Calculated properties

r²SCAN run on a-In–Ga–Zn–O with cation ratio In:Ga:Zn = 3:1:1, Ga atom (bonded to 4 O; 3.80 Å from the defect) at an O vacancy holding two H (charge 0; as two H on metals; the missing O was bonded to 4 In; nearest metals In at 2.1 Å, In at 2.2 Å, In at 2.4 Å, In at 2.6 Å and In at 3.8 Å) (remark: such values missed their lab check; a learned potential made the glass; the structure isn't a minimum in HSE06) finished: ⁷¹Ga NMR quadrupolar coupling parameter C_Q = 24.4 MHz, electric field gradient asymmetry parameter = 0.70
HSE06 run on AsGa, hafnium on the gallium site, charge-state-specific ground-state geometry finished: hydrostatic strain-induced shift in formation energy for charge state q = 0 at ΔV/V = -1.5% = 86 meV, change in defect formation energy at -2% biaxial strain in the (001) plane, most favorable orientation, charge state 0 = 55 meV, ΔE_form (-1% strain, uniaxial stress ∥ [110], q = 0, most stable orientation) = 14 meV
HSE06 on r2SCAN+rVV10 geometries run on Na and Ga co-doped wurtzite ZnO (8.33% and 8.33% of cation sites, respectively), stress-free, single Zn40Na4Ga4O48 special quasirandom structure, lowest-barrier path found without constraints for polarization reversal in 48 formula units (remark: not checked against measurements) finished: ferroelectric switching barrier = 44.9 meV per formula unit
transition-state theory on HSE06-D3(BJ)//r2SCAN+rVV10 run on NH2/H-terminated Si(100)-(2×1) (one of each per dimer, all NH2 on one side of the row), etch step (*Si)2(*SiH)Si(NH2) + HF(g) + H2O(g) → (*Si)(*SiH)SiF(NH2) + *SiH + H2O(g) (HF breaking the Si-Si back bond, with H2O as the proton's relay), supercell cross-section 1.18 nm² (remark: r2SCAN+rVV10 missed its lab check on barriers) finished: common logarithm of the rate coefficient in s⁻¹ for crossing the barrier from the adsorbed state at 25 °C = -23.6, common logarithm of the rate coefficient in s⁻¹ for crossing the barrier from the adsorbed state at 250 °C = -7.9, common logarithm of the rate coefficient in s⁻¹ for crossing the barrier from the adsorbed state at 600 °C = 0.6
PBEsol on HSE06 geometries run on monoclinic HfO2, yttrium on the hafnium site paired with lutetium on the hafnium site, charge -1, spin 1/2, about C1 symmetry, nucleus: Hf with 7 O at 2.04 to 2.26 Å, 3.91 Å from the atom with the most spin (remark: this charge is never the stable one) finished: N↑ − N↓ in the atom's Voronoi cell = -0.001 electrons
rev-vdW-DF2 run on surface step SiHOC(CH3)(CHC(CH3)(O))* → acac* + SiH* on the Sc/Si-terminated ScSi(010) surface (axes c < a < b), acac: acetylacetonate (remark: not checked against measurements) finished: reaction energy with each species adsorbed separately = -0.63 eV
r2SCAN on HSE06 geometries run on anatase (O2Ti), fluorine on the oxygen site paired with aluminum on the titanium site, charge +1, spin 1/2, about C1 symmetry, nucleus: Ti with 6 O at 1.84 to 2.07 Å, 2.07 Å from the atom with the most spin (remark: a lower, rearranged state exists) finished: quadrupole coupling constant eQV_zz/h for titanium-47 = 17.9 MHz, N↑ − N↓ in the atom's Voronoi cell = -0.025 electrons
HSE06 run on HfSiO4 (space group I41/amd), Ti on Hf's site, charge -2, spin 1, about Cs symmetry, nucleus: Ti with 8 O at 2.12 to 2.71 Å, part of the defect and with the most spin (remark: transition-metal guests' couplings missed their lab check; much of the isotropic part may be the PAW potential's error; the orbital term is left out, and may be large) finished: smallest-magnitude principal value of the ⁴⁷Ti hyperfine tensor = 35.1 MHz, ⁴⁷Ti principal hyperfine coupling constant (intermediate in magnitude) = 48.7 MHz, largest-magnitude principal value of the ⁴⁷Ti hyperfine tensor = 49.9 MHz, core correction A_1c to the isotropic ⁴⁷Ti HFCC = 55.4 MHz
HSE06 + one-dimensional multiphonon theory run on monoclinic Ga2O3, oxygen self-interstitial paired with a hydrogen interstitial, M_tot = 1 μ_B at q = 0, M_tot = 0 μ_B at q = -1, metastable state at q = 0 (remark: one charge is never the lowest (negative U); the carrier changes its orbital on the way; the host also self-traps holes; from an extrapolated curve; near or past the s-wave limit, so it only shows fast capture; such values missed their lab check badly, and real capture can be far faster) finished: direct nonradiative multiphonon hole capture cross section at T = 300 K, initial charge state -1 = 2.2e-12 cm², direct nonradiative multiphonon hole capture cross section at T = 150 K, initial charge state -1 = 4.3e-12 cm², direct nonradiative multiphonon hole capture cross section at T = 450 K, initial charge state -1 = 1.4e-12 cm², nonradiative hole capture coefficient at 300 K, direct multiphonon emission, for a centre initially in charge state -1 = 1.3e-05 cm³/s, thermal activation energy of σ_p near 300 K, hole capture by the defect in charge state -1 = -0.03 eV
transition-state theory on rev-vdW-DF2//r2SCAN+rVV10 run on α-cristobalite SiO2(101) with an F coverage of 4.9 nm⁻², ligand transfer F* + SiBr(CH3)3 → Br* + SiF(CH3)3, which hands Br to a top Si atom (originally bonded to 3 O and 1 F), 1.63 nm^2 surface supercell (remark: r2SCAN+rVV10 missed its lab check on barriers) finished: log10 of the pseudo-first-order rate constant in s⁻¹ per free site, from the gas at 1 Torr and 150 °C = -17.8, log10 of the pseudo-first-order rate constant in s⁻¹ per free site, from the gas at 1 Torr and 250 °C = -14.3, log10 of the pseudo-first-order rate constant in s⁻¹ per free site, from the gas at 1 Torr and 350 °C = -11.9, log10 of the unimolecular rate constant in s⁻¹ at 150 °C, adsorbed state to transition state = -9.8, log10 of the unimolecular rate constant in s⁻¹ at 250 °C, adsorbed state to transition state = -5.7, log10 of the unimolecular rate constant in s⁻¹ at 350 °C, adsorbed state to transition state = -2.8
PBEsol on r2SCAN+rVV10 geometries run on BaZrO3 in the perovskite structure with 1 Ta and 1 N substituting for Zr and O, respectively, per 8 f.u., lowest-energy config. found, stress = 0, SG P4, pseudocubic a ≤ b ≤ c (remark: this method missed its lab check; its symmetry isn't settled) finished: high-frequency dielectric constant along a = 5.07, optical dielectric constant along the b axis = 5.07, ε_∞ (E ∥ c) = 5.24
LAK on r2SCAN geometries run on amorphous In-Ga-Zn oxide (In:Ga:Zn = 1:3:2), O atom (bonded to 2 Ga and 1 Zn; 4.00 Å from the defect) at interstitial H (charge -1; as H on metal; nearest metals Zn at 1.6 Å, Ga at 1.9 Å, Ga at 2.7 Å, Zn at 2.7 Å and Zn at 3.6 Å) (remark: such values missed their lab check; a learned potential made the glass; usually not the lowest form at this charge) finished: ¹⁷O NMR quadrupolar coupling parameter C_Q = 5.55 MHz
harmonic transition-state theory on r2SCAN+rVV10//rev-vdW-DF2 run on the reaction HCHO* → HCO* + H* on Ru(0001) precovered with 11.8 F per nm², 1.02 nm² cell (remark: the same calculation in rev-vdW-DF2 missed its lab check on clean surfaces' barriers; the barrier may be far too high, as the path may not begin at the reactant's lowest pose; any barrier to entering the layer is left out) finished: log₁₀ of the reaction probability per gas-surface collision at 300 °C, without blocking by the layer = -1.7
r²SCAN run on Hf0.5Zr0.5O2 with the monoclinic P21/c structure, Ag acceptors on 6.25% of the cation sublattice, O-site vacancies (4.69%) providing charge compensation, cell and ions relaxed to zero stress, single Hf15Zr15Ag2O61 SQS cell finished: direction-averaged clamped-strain static permittivity = 18.2, smallest principal value of ε_r^S (static) = 15.6, intermediate principal component of the static permittivity tensor (clamped) = 19.1, ε_max^S (static, largest principal value) = 19.9
rev-vdW-DF2 run on atomic F on the Al/Ni-terminated NiAl(110) surface, the most weakly bound atom of an adsorbed layer of 5.7 F atoms/nm² (4 per cell), with the others left on the surface, most stable site finished: imaginary vibrational frequency of F in the fixed host (lowest of three modes) = 65 cm⁻¹, ν_mid(F) (middle of 3 modes, fixed host) = 24 cm-1, ν_max(F) (highest of 3 modes, fixed host) = 550 cm-1
RPBE//rev-vdW-DF2 run on SiBrI2* → SiBrI* + I* on the Si-terminated Mo5Si3(110) surface (remark: not checked against measurements) finished: reaction energy with each species adsorbed separately = -1.34 eV
LAK on r2SCAN geometries run on amorphous Ga-Zn-O with Ga:Zn = 1:1, Zn atom (bonded to 5 O; to 4 O without the defect; 3.60 Å from the defect) at interstitial H (charge -1; as H on metal; nearest metals Ga at 1.6 Å, Zn at 1.7 Å, Zn at 2.7 Å, Ga at 2.7 Å and Ga at 3.2 Å) (remark: such values missed their lab check; a learned potential made the glass; usually not the lowest form at this charge; includes a lasting rearrangement of the glass) finished: ⁶⁷Zn quadrupolar coupling constant C_Q = 17.0 MHz
r2SCAN with semicore states run on amorphous In-Ga-O with In:Ga = 2:1, In atom (bonded to 6 O at 2.10 to 2.24 Å), melt-quench model no. 3, without defects (remark: such values missed their lab check, which had only other elements; a learned potential made the glass) finished: ¹¹⁵In quadrupolar coupling constant C_Q = 136 MHz
r2SCAN+rVV10 run on rock salt Al0.67Sc0.33N with Hf on 2.08% of the cation sites and C on 2.08% of the anion sites, stress-free, one quasi-random Al31Sc16HfCN47 cell (remark: not checked against measurements) finished: a = 4.231 Å
ωB97M-V//ωB97X-D3(BJ) run on vapour-phase ligand metathesis SiHCl3 + Si(CH3)3(N(CH3)2) → SiHCl2N(CH3)2 + SiCl(CH3)3 finished: Eckart tunneling correction factor for the highest transition state at 100 °C = 1, Eckart tunneling correction factor for the highest transition state at 200 °C = 1, Eckart tunneling correction factor for the highest transition state at 300 °C = 1, Eckart tunneling correction factor for the highest transition state at 400 °C = 1
PBEsol ΔSCF on r2SCAN+rVV10 geometries run on bare, unpassivated (001) surface of the monoclinic polymorph of ZrO2, C atom (in C2H5O; bonded to 2 H, O and C) of reacted EtOH (split into C2H5O (on Zr) and H (on O)), areal coverage of 0.93 per square nanometer (remark: its lab check passed, but had no case like this; the surface is metastable, as it has a lower form; other products may be lower) finished: C 1s core-level binding energy (CLBE, from the surface's pre-adsorption vacuum level, aligned to one measured peak) = 291.64 eV
optB86b-vdW on r2SCAN geometries run on cubic Rh (space group Fm-3m), substitutional antimony (remark: not checked against measurements) finished: heat of solution of Sb from bulk antimony = -0.40 eV
r²SCAN run on a-In–Ga–Zn–O with cation ratio In:Ga:Zn = 1:1:2, O atom (bonded to 3 In and 1 Zn; 3.55 Å from the defect) at an O vacancy (charge 0; the missing O was bonded to 1 In, 1 Ga and 2 Zn; nearest metals Zn at 1.8 Å, In at 1.9 Å, Zn at 1.9 Å, Ga at 2.5 Å and Zn at 3.4 Å) (remark: such values missed their lab check; a learned potential made the glass; the sign means little, as η is near 1) finished: ¹⁷O NMR quadrupolar coupling parameter C_Q = -1.36 MHz, electric field gradient asymmetry parameter = 0.91
CCSD(T) with a fixed core hole on r2SCAN+rVV10 geometries run on gaseous aminotrimethylsilane (SiMe3(NH2)), C atom (bonded to 3 H and Si; one of 3 alike), free gas-phase molecule finished: shift in C 1s core ionisation energy relative to carbon attached to 4 H in CH4 gas = -1.10 eV